According to RPBE//rev-vdW-DF2, the reaction RhH(PF3)4(g) + 23/2 CH3CH(CH3)OH(g) → Rh(s) + 23/2 CH3C(CH3)O(g) + 4 PH3(g) + 12 HF(g) (remark: this method missed its lab check, putting depositions too far uphill) has an electronic reaction energy of 12.38 eV, a reaction free energy with each gas at 1 bar (200 °C) of -1.26 eV, a reaction free energy with each gas at 1 bar (300 °C) of -3.67 eV and a reaction free energy with each gas at 1 bar (400 °C) of -6.09 eV.
According to RPBE//rev-vdW-DF2, the reaction Ru(CO)5(g) + 6 AlH3(N(CH3)3)(g) → RuAl6(s) + 6 N(CH3)3(g) + 5 CO(g) + 9 H2(g) (remark: this method missed its lab check, putting depositions too far uphill) has an electronic reaction energy of -0.28 eV, a reaction free energy with each gas at 1 bar (200 °C) of -8.60 eV, a reaction free energy with each gas at 1 bar (300 °C) of -10.20 eV and a reaction free energy with each gas at 1 bar (400 °C) of -11.80 eV.
According to r2SCAN+rVV10//rev-vdW-DF2, the reaction Ir(CH2CHCHCH2)Cp(g) + 2 HCHO(g) → Ir(s) + 9/2 C2H2(g) + 2 CO(g) + 3 H2(g) (remark: this method missed its lab check, putting depositions too far uphill) has an electronic reaction energy of 10.36 eV, a reaction free energy with each gas at 1 bar (200 °C) of 4.78 eV, a reaction free energy with each gas at 1 bar (300 °C) of 3.80 eV and a reaction free energy with each gas at 1 bar (400 °C) of 2.82 eV.
According to RPBE//rev-vdW-DF2, the reaction MoCl5(g) + 13/4 SiH3Cl(g) → MoSi2(s) + 5/4 SiCl4(g) + 13/4 H2(g) + 13/4 HCl(g) (remark: this method missed its lab check, putting depositions too far uphill) has an electronic reaction energy of -2.13 eV, a reaction free energy with each gas at 1 bar (200 °C) of -3.82 eV, a reaction free energy with each gas at 1 bar (300 °C) of -4.14 eV and a reaction free energy with each gas at 1 bar (400 °C) of -4.47 eV.
At the RPBE//rev-vdW-DF2 level, the reaction Ni(CH2CHCH2)Cp(g) + SiH4(g) → NiSi(s) + 8/5 CpH(g) + 11/5 H2(g) (remark: this method missed its lab check, putting depositions too far uphill) shows an electronic reaction energy of -1.17 eV, a reaction free energy with each gas at 1 bar (200 °C) of -2.26 eV, a reaction free energy with each gas at 1 bar (300 °C) of -2.46 eV and a reaction free energy with each gas at 1 bar (400 °C) of -2.67 eV.
At the r2SCAN+rVV10//rev-vdW-DF2 level, the reaction Ni(dmap)2(g) + 2 SiH4(g) → NiSi2(s) + 2 CH3CHCHN(CH3)CH3(g) + 3 H2(g) + 2 H2O(g) (dmap: 1-dimethylamino-2-propoxide) (remark: this method missed its lab check, putting depositions too far uphill) shows an electronic reaction energy of -0.97 eV, a reaction free energy with each gas at 1 bar (200 °C) of -4.14 eV, a reaction free energy with each gas at 1 bar (300 °C) of -4.77 eV and a reaction free energy with each gas at 1 bar (400 °C) of -5.41 eV.
At the rev-vdW-DF2 level, the reaction WOCl4(g) + 4 SiH2Cl2(g) → WSi2(s) + SiCl4(g) + SiCl3OH(g) + H2(g) + 5 HCl(g) (remark: this method missed its lab check, putting depositions too far uphill) shows an electronic reaction energy of -0.10 eV, a reaction free energy with each gas at 1 bar (200 °C) of -1.60 eV, a reaction free energy with each gas at 1 bar (300 °C) of -1.91 eV and a reaction free energy with each gas at 1 bar (400 °C) of -2.21 eV.
According to r2SCAN+rVV10//rev-vdW-DF2, the reaction 3 [MoF5]2(g) → Mo(s) + 5 MoF6(g) (remark: this method missed its lab check, putting depositions too far uphill) has an electronic reaction energy of 1.46 eV, a reaction free energy with each gas at 1 bar (200 °C) of 0.62 eV, a reaction free energy with each gas at 1 bar (300 °C) of 0.47 eV and a reaction free energy with each gas at 1 bar (400 °C) of 0.33 eV.
According to r2SCAN+rVV10//rev-vdW-DF2, the reaction RuCp2(g) + 6 O3(g) → Ru(s) + 8 CO2(g) + 2 CO(g) + 5 H2(g) (remark: this method missed its lab check, putting depositions too far uphill) has an electronic reaction energy of -44.17 eV, a reaction free energy with each gas at 1 bar (200 °C) of -49.94 eV, a reaction free energy with each gas at 1 bar (300 °C) of -51.00 eV and a reaction free energy with each gas at 1 bar (400 °C) of -52.07 eV.
At the optB88-vdW//rev-vdW-DF2 level, the reaction ScCp3(g) + 3/2 [Al(N(CH3)2)3]2(g) → Al3Sc(s) + 9 CH3NCH2(g) + 15/2 C2H2(g) + 9/2 H2(g) (remark: this method missed its lab check, putting depositions too far uphill) shows an electronic reaction energy of 33.38 eV, a reaction free energy with each gas at 1 bar (200 °C) of 16.72 eV, a reaction free energy with each gas at 1 bar (300 °C) of 13.74 eV and a reaction free energy with each gas at 1 bar (400 °C) of 10.76 eV.
According to RPBE//rev-vdW-DF2, the reaction TiCpCl3(g) + 3 Al(CH3)3(g) + 9/2 H2(g) → TiAl(s) + AlCp(g) + AlCl3(g) + 9 CH4(g) (remark: this method missed its lab check, putting depositions too far uphill) has an electronic reaction energy of -4.88 eV, a reaction free energy with each gas at 1 bar (200 °C) of -4.94 eV, a reaction free energy with each gas at 1 bar (300 °C) of -5.09 eV and a reaction free energy with each gas at 1 bar (400 °C) of -5.21 eV.
At the RPBE//rev-vdW-DF2 level, the reaction NbCp(CO)4(g) + Si2Cl6(g) + 23/6 H2(g) → NbSi2(s) + 5/3 CH3CCH(g) + 4 CO(g) + 6 HCl(g) (remark: this method missed its lab check, putting depositions too far uphill) shows an electronic reaction energy of 7.65 eV, a reaction free energy with each gas at 1 bar (200 °C) of 3.05 eV, a reaction free energy with each gas at 1 bar (300 °C) of 2.14 eV and a reaction free energy with each gas at 1 bar (400 °C) of 1.24 eV.
According to rev-vdW-DF2, the reaction Co(CH2CHCH2)(CO)3(g) + 2 Al(CH3)2Cl(g) → CoAl(s) + Al(CH3)Cl2(g) + CH3CHCH2(g) + 3/2 C2H4(g) + 3 CO(g) + H2(g) (remark: this method missed its lab check, putting depositions too far uphill) has an electronic reaction energy of 2.53 eV, a reaction free energy with each gas at 1 bar (200 °C) of -0.44 eV, a reaction free energy with each gas at 1 bar (300 °C) of -0.99 eV and a reaction free energy with each gas at 1 bar (400 °C) of -1.54 eV.
At the optB88-vdW//rev-vdW-DF2 level, the reaction RhF6(g) + 5 SiH2I2(g) → RhSi(s) + 3/2 SiF4(g) + 5/2 SiI4(g) + 5 H2(g) (remark: this method missed its lab check, putting depositions too far uphill) shows an electronic reaction energy of -16.62 eV, a reaction free energy with each gas at 1 bar (200 °C) of -17.78 eV, a reaction free energy with each gas at 1 bar (300 °C) of -18.00 eV and a reaction free energy with each gas at 1 bar (400 °C) of -18.22 eV.
According to r2SCAN+rVV10//rev-vdW-DF2, the reaction Ir(C2H4)2Cp(g) + 2 Al(C2H5)3(g) → IrAl(s) + Al(C2H5)2Cp(g) + 5 C2H4(g) + C2H6(g) + H2(g) (remark: this method missed its lab check, putting depositions too far uphill) has an electronic reaction energy of -0.19 eV, a reaction free energy with each gas at 1 bar (200 °C) of -3.78 eV, a reaction free energy with each gas at 1 bar (300 °C) of -4.45 eV and a reaction free energy with each gas at 1 bar (400 °C) of -5.10 eV.
At the optB88-vdW//rev-vdW-DF2 level, the reaction 3 Mo(C6H6)2(g) + SiH3N(CH3)2(g) → Mo3Si(s) + 6 C6H6(g) + CH3NCH2(g) + 2 H2(g) (remark: this method missed its lab check, putting depositions too far uphill) shows an electronic reaction energy of -4.51 eV, a reaction free energy with each gas at 1 bar (200 °C) of -8.18 eV, a reaction free energy with each gas at 1 bar (300 °C) of -8.89 eV and a reaction free energy with each gas at 1 bar (400 °C) of -9.61 eV.
According to rev-vdW-DF2, the reaction Ni(PF3)4(g) + 1/2 [Al(N(CH3)2)3]2(g) → NiAl(s) + 4 PF3(g) + 3 CH3NCH2(g) + 3/2 H2(g) (remark: this method missed its lab check, putting depositions too far uphill) has an electronic reaction energy of 5.89 eV, a reaction free energy with each gas at 1 bar (200 °C) of -0.18 eV, a reaction free energy with each gas at 1 bar (300 °C) of -1.27 eV and a reaction free energy with each gas at 1 bar (400 °C) of -2.35 eV.
At the optB88-vdW//rev-vdW-DF2 level, the reaction 2 RuAl(s) + Al(CH3CH(CH2)CH3)3(g) → Ru2Al3(s) + 21/4 C(s) + 27/4 CH4(g) (remark: this method missed its lab check, putting depositions too far uphill) shows an electronic reaction energy of -3.37 eV, a reaction free energy with each gas at 1 bar (200 °C) of -7.19 eV, a reaction free energy with each gas at 1 bar (300 °C) of -7.90 eV and a reaction free energy with each gas at 1 bar (400 °C) of -8.58 eV.
At the RPBE//rev-vdW-DF2 level, the reaction Ti(CH3)2Cp2(g) + 2 SiH3CH3(g) → TiSi2(s) + 14/5 CpH(g) + 28/5 H2(g) (remark: this method missed its lab check, putting depositions too far uphill) shows an electronic reaction energy of 2.66 eV, a reaction free energy with each gas at 1 bar (200 °C) of -0.97 eV, a reaction free energy with each gas at 1 bar (300 °C) of -1.60 eV and a reaction free energy with each gas at 1 bar (400 °C) of -2.22 eV.
At the r2SCAN+rVV10//rev-vdW-DF2 level, the reaction Co(iPr-dad)2(g) + SiCl4(g) → CoSi(s) + 4 CH3CHCH2(g) + 4 HCN(g) + 4 HCl(g) (iPr-dad: 1,4-diisopropyl-1,4-diazabutadiene) (remark: this method missed its lab check, putting depositions too far uphill) shows an electronic reaction energy of 11.28 eV, a reaction free energy with each gas at 1 bar (200 °C) of 2.37 eV, a reaction free energy with each gas at 1 bar (300 °C) of 0.73 eV and a reaction free energy with each gas at 1 bar (400 °C) of -0.90 eV.
According to RPBE//rev-vdW-DF2, the reaction 16/3 RuAl(s) + Ru(Me-amd)2(CO)2(g) → 2/3 Al2O3(s) + 4 AlN(s) + 19/3 Ru(s) + 11/2 C(s) + 9/2 CH4(g) (Me-amd: N,N'-dimethylacetamidinate) (remark: this method missed its lab check, putting depositions too far uphill) has an electronic reaction energy of -12.39 eV, a reaction free energy with each gas at 1 bar (200 °C) of -13.64 eV, a reaction free energy with each gas at 1 bar (300 °C) of -13.82 eV and a reaction free energy with each gas at 1 bar (400 °C) of -13.97 eV.
According to optB88-vdW//rev-vdW-DF2, the reaction 3 AlH3(N(CH3)3)(g) + Ni(CO)4(g) → NiAl3(s) + 3 N(CH3)3(g) + 4 CO(g) + 9/2 H2(g) (remark: this method missed its lab check, putting depositions too far uphill) has an electronic reaction energy of 1.71 eV, a reaction free energy with each gas at 1 bar (200 °C) of -3.11 eV, a reaction free energy with each gas at 1 bar (300 °C) of -4.04 eV and a reaction free energy with each gas at 1 bar (400 °C) of -4.96 eV.
At the r2SCAN+rVV10//rev-vdW-DF2 level, the reaction 14 Al(CH3)2Cl(g) + TiI4(g) → Al3Ti(s) + 7 Al(CH3)Cl2(g) + 4 AlI(g) + 21 CH3(g) (remark: this method missed its lab check, putting depositions too far uphill) shows an electronic reaction energy of 41.71 eV, a reaction free energy with each gas at 1 bar (200 °C) of 29.16 eV, a reaction free energy with each gas at 1 bar (300 °C) of 26.96 eV and a reaction free energy with each gas at 1 bar (400 °C) of 24.77 eV.
At the rev-vdW-DF2 level, the reaction CoCl2(g) → Co(s) + Cl2(g) (remark: this method missed its lab check, putting depositions too far uphill) shows an electronic reaction energy of 0.22 eV, a reaction free energy with each gas at 1 bar (200 °C) of 0.44 eV, a reaction free energy with each gas at 1 bar (300 °C) of 0.48 eV and a reaction free energy with each gas at 1 bar (400 °C) of 0.53 eV.
According to r2SCAN+rVV10//rev-vdW-DF2, the reaction 16/3 Al3Sc(s) + [Sc(N(CH3)2)3]2(g) → 4 Al4C3(s) + 4/3 ScH2(s) + 6 ScN(s) + 50/3 H2(g) (remark: this method missed its lab check, putting depositions too far uphill) has an electronic reaction energy of -14.55 eV, a reaction free energy with each gas at 1 bar (200 °C) of -26.09 eV, a reaction free energy with each gas at 1 bar (300 °C) of -27.64 eV and a reaction free energy with each gas at 1 bar (400 °C) of -29.25 eV.
According to optB88-vdW//rev-vdW-DF2, the reaction 2 Ni(CH2CHCH2)Cp(g) + SiH2Cl2(g) → Ni2Si(s) + 2 CpH(g) + 2 CH2CCH2(g) + 2 HCl(g) (remark: this method missed its lab check, putting depositions too far uphill) has an electronic reaction energy of 1.69 eV, a reaction free energy with each gas at 1 bar (200 °C) of -0.66 eV, a reaction free energy with each gas at 1 bar (300 °C) of -1.11 eV and a reaction free energy with each gas at 1 bar (400 °C) of -1.55 eV.
At the rev-vdW-DF2 level, the reaction 3 TiSi(s) + Si3H8(g) → 3 TiSi2(s) + 4 H2(g) (remark: not checked against measurements) shows an electronic reaction energy of -1.13 eV, a reaction free energy with each gas at 1 bar (200 °C) of -2.63 eV, a reaction free energy with each gas at 1 bar (300 °C) of -2.91 eV and a reaction free energy with each gas at 1 bar (400 °C) of -3.19 eV.